Calculated properties

| compound | symmetry | case | theory | V/N [Å³ per atom] |
|---|---|---|---|---|
| Ga₃InY₂N₆ | P31m | (0001) plane strained biaxially by -2% | GGA-PBEsol | 13.8 |